Computed values

Crystal; Symmetry; Method; Average electron effective mass [m_e]; measured
monoclinic LaGdCl₃; C2/m, No. 12; r²SCAN+rVV10; 4.80; -
C6H26As2Mn3N8S6; P-1; r²SCAN+rVV10; 2.00; -
C4H12N18O4Zn; P21/c; r²SCAN+rVV10; 9.80; -
cubic Sr₄MnSn₃O₁₂; Im3̄m, No. 229; r²SCAN+U; 2.70; -
tetragonal AlAs; P4₂/mnm, No. 136; DFT-r2SCAN; 0.31; AlAs (F-43m): electron mass 0.35 m_e (density-of-states, approximate)
SrCu2GeS4; C2; DFT-r2SCAN; 0.51; -
monoclinic Cs₃BP₂; C2/c, No. 15; r²SCAN+rVV10; 0.69; -
Ba3In2Sb4; C2/c; r²SCAN+rVV10; 0.41; -
monoclinic C₂₄H₈O₆; P2₁/c, No. 14; r²SCAN+rVV10; 1.80; -
Sn2S3; P21/m; r²SCAN+rVV10; 0.47; -
monoclinic Mg₂HgSe₃; Cc, No. 9; r²SCAN+rVV10; 0.19; -
langasite-type Ba₃Ga₃TaSi₂O₁₄; -; DFT-r2SCAN; 0.70; -